Crystal, Symmetry, Case, Theory, Remark, Ionization potential [eV]
Bi2Sb2S3Te3, Cm, "sheet, 1 layer", PBE+D3(BJ), doubtful, 5.97
tetragonal ordered Sn0.5Si0.5O2 (100) surface, P-421m, 9.1 Å film, PW91, -, 7.46
rock-salt LiCl (110) surface, -, 3.6 Å film, PBE+D3(BJ), -, 7.00
tetragonal Hf2N2O (101) surface, I4/mmm, 3.7 Å film, PW91, -, 5.26